{"formula": "F-substituted TiO2-terminated tetragonal SrTiO3(001), initially bare, with 0.8 O per nm² each swapped for 2 F", "case": "periodic surface cell, 1.21 nm² in area", "xc": "r2SCAN+rVV10", "vacuum-level shift ΔE_vac from the unmodified surface, with the slab-interior potential as reference [eV]": 0.41}
{"formula": "clean β-Si3N4(10-10) surface", "case": "Cl atom (bonded to Si, and to Si of the surface) of intact adsorbed SiMe3Cl, θ = 0.76 nm⁻²", "xc": "HSE06 ΔSCF on r2SCAN+rVV10 geometries", "remark": "its lab check passed, but had no case like this; at best metastable, as a reacted form is lower", "E_B(Cl 2p3/2) (adsorbate-free surface E_vac = 0, calibrated to one experimental line) [eV]": 206.96}
{"formula": "ferroelectric LN", "sg": "R3c, No. 161", "case": "platinum-on-lithium substitution", "xc": "r²SCAN", "Pt–O nearest-neighbour bond length for charge +1 [Å]": 2.02, "off-center distance of the Pt dopant, charge state +1 [Å]": 0.21, "Pt–O nearest-neighbour bond length for charge -1 [Å]": 2.00, "off-center distance of the Pt dopant, charge state -1 [Å]": 0.95, "Pt–O nearest-neighbour bond length for charge -2 [Å]": 2.00, "off-center distance of the Pt dopant, charge state -2 [Å]": 0.96}
{"formula": "F/Si(110) at a coverage of one F on every top-layer Si atom", "case": "etch step (*Si)(*SiF)SiF2 + F2(g) → (*Si)SiF3 + *SiF2 (F2 breaking the Si-Si chain bond; once the site has reacted with 1 F2), simulation box with 1.25 nm² in-plane area", "xc": "rev-vdW-DF2//r2SCAN+rVV10", "remark": "r2SCAN+rVV10 missed its lab check on barriers; a ligand bridges two atoms, which the equation doesn't show; a lower path may exist; for an etchant aimed at that atom, though a free one may go elsewhere; the molecule's second half may instead land elsewhere or escape", "reverse activation energy [eV]": 6.58}
{"formula": "3C-carborundum", "case": "silicon interstitial, 3C polytype, charge +4, Td symmetry, atom: the defect's Si, with 4 C and 6 Si as neighbours", "xc": "r²SCAN", "Einstein frequency along the stiffest axis (all other atoms fixed) [cm-1]": 561, "second-highest vibrational wavenumber from the single-atom partial Hessian (all other atoms frozen) [cm-1]": 561, "lowest principal Einstein frequency of the atom with the rest of the lattice held fixed [cm-1]": 559}
{"formula": "reaction SiH3CH3* → SiH2CH3* + H* on Si-terminated PtSi(011) (axes b < a < c) precovered with 3.8 CH2CHCH2 per nm²", "case": "slab area 1.58 × 10⁻¹⁴ cm² per cell", "xc": "RPBE//rev-vdW-DF2", "reverse activation energy relative to the separately adsorbed products [eV]": 1.93, "E_TS − E(gas-phase reactant) [eV]": 1.65, "transition-state destabilisation relative to the clean surface, both energies referenced to the gas (positive = less stable) [eV]": 1.06}
{"formula": "amorphous Ga-Zn oxide (Ga:Zn = 2:1)", "case": "Ga atom (neighbours O at 1.83, 1.85 and 1.94 Å; H at 1.58 Å; nearest metal Ga at 2.95 Å; 1.58 Å from the defect) at interstitial H (charge -1; as H on metal; nearest metals Ga at 1.6 Å, Zn at 2.1 Å, Zn at 2.8 Å, Ga at 2.9 Å and Zn at 3.5 Å)", "xc": "HSE06 ΔSCF on r2SCAN geometries", "remark": "not checked against measurements; a learned potential made the glass; usually not the lowest form at this charge; includes a lasting rearrangement of the glass; without the cell's charged background, about 0.2 eV higher per unit of positive charge", "ΔE_B(Ga 2p) with respect to the pristine-film Ga average [eV]": -0.26}
{"formula": "HfAl3", "sg": "I4/mmm, No. 139", "case": "freestanding [001]-oriented nanowire, 0.44 nm in diameter,, D0₂₂ structure, 8 atoms per repeat, Al6Hf2", "xc": "r²SCAN", "remark": "not checked against measurements; partly reconstructed from the ideal cut; magnetic here, unlike the bulk, perhaps spuriously", "formation energy per atom relative to the parent bulk crystal at 0 K [eV atom⁻¹]": 1.902, "surface excess energy based on nominal area at 0 K [J m-2]": 1.98}
{"formula": "gaseous CH3CF3", "case": "name: 1,1,1-trifluoroethane", "xc": "binary-encounter-Bethe (BEB) theory on G0W0 levels//ωB97X-D3(BJ)", "remark": "not checked against measurements", "Maxwell-averaged electron ionisation rate coefficient ⟨σv⟩ at T_e = 2 eV [m³/s]": 1.9e-17, "Maxwell-averaged electron ionisation rate coefficient ⟨σv⟩ at T_e = 3 eV [m³/s]": 3.4e-16, "Maxwell-averaged electron ionisation rate coefficient ⟨σv⟩ at T_e = 5 eV [m³/s]": 4e-15, "Maxwell-averaged electron ionisation rate coefficient ⟨σv⟩ at T_e = 10 eV [m³/s]": 3.2e-14}
{"formula": "O2(ads) → 2 O(ads) on the Ru(10-15) surface with a preadsorbed dmpd coverage of 1.2 nm⁻²", "case": "1.69 nm² cell, dmpd: 2,4-dimethylpentadienyl", "xc": "optB88-vdW//rev-vdW-DF2", "remark": "the same calculation in rev-vdW-DF2 missed its lab check on clean surfaces' barriers", "reverse activation energy relative to the separately adsorbed products [eV]": 3.49}
{"formula": "amorphous Ga-Zn mixed oxide with a molar Ga-to-Zn ratio of 1:5", "case": "Zn atom (bonded to 5 O; 3.20 Å from the defect) at interstitial H (charge -1; as H on metal; nearest metals Zn at 1.6 Å, Zn at 1.8 Å, Zn at 3.0 Å, Zn at 3.0 Å and Zn at 3.2 Å)", "xc": "HSE06 on r2SCAN geometries", "remark": "such values missed their lab check; a learned potential made the glass; usually not the lowest form at this charge", "electric quadrupole interaction constant C_Q(⁶⁷Zn) [MHz]": -10.4}
{"formula": "monoclinic ZrO2", "sg": "P21/c", "case": "La on Zr's site next to a vacancy of O, charge 0, spin 1/2, on the O site with 3 Zr at a mean 2.09 Å, about C1 symmetry, nucleus: Zr with 6 O at 2.03 to 2.28 Å, with the most spin", "xc": "DD-PBE0 on HSE06 geometries", "remark": "hardly checked against measurements for such a metal; much of the isotropic part may be the PAW potential's error; the isotropic part is numerically unsure by about 3 MHz; the orbital term is left out, and may be large; the isotropic part lacks core polarization", "isotropic hyperfine parameter a for zirconium-91 [MHz]": -50.6}
{"formula": "carbon", "sg": "Fd-3m, No. 227", "case": "hydrogen interstitial neighboring magnesium at a substitutional site, charge +1, spin 1, about C3v symmetry, nucleus: C with 4 C at 1.47 to 1.56 Å, 1.47 Å from the atom with the most spin, mean of 6 alike", "xc": "r2SCAN on HSE06 geometries", "remark": "in a test radical the isotropic part was over 25% off the all-electron value", "isotropic ¹³C hyperfine coupling constant [MHz]": -6.33, "b(¹³C) (where A∥ = a + 2b) [MHz]": 1.38}
{"formula": "nickel disilicide", "sg": "Fm-3m, No. 225", "case": "Au impurity, chemical potentials bounded by the elemental phases or spontaneous vacancy formation, competing compounds not considered", "xc": "PBEsol on r2SCAN geometries", "remark": "not checked against measurements", "equilibrium E_a for interstitial diffusion from the ground-state site, Ni-rich [eV]": 5.55, "equilibrium E_a for interstitial diffusion from the ground-state site, Si-rich [eV]": 4.87}
{"formula": "intact In–O bond close to the Al2O3/In0.5Ga0.5As(001) interface with cation termination", "case": "0.5 Å into the amorphous Al2O3 from interface 1, the upper cation-terminated (001) face of In0.5Ga0.5As against Al2O3, total charge 0, reaction: In-O + H2O → In-OH + H-O", "xc": "r2SCAN+rVV10", "remark": "one path at one site in one model; the products have a lower arrangement; not checked against measurements", "energy of the final state with respect to the neutral site plus free H2O [eV]": -0.06}
{"formula": "MgZnO2 (Pmc2₁) with Nb replacing 3.12% of the Zn atoms, a dopant density of 6.6×10²⁰ cm⁻³", "case": "ordered alloy, neutral dopants in a periodic supercell, undoped r2SCAN lattice parameters, without SOC", "xc": "LAK on r2SCAN geometries", "remark": "not checked against measurements", "Fermi level position above the conduction band edge of the undoped host in the rigid-band approximation (RBA) at the same electron count [eV]": 0.740, "Fermi-level density of states N(E_F) for the same number of electrons in rigid host bands [per eV per cm³]": 1.6e+21}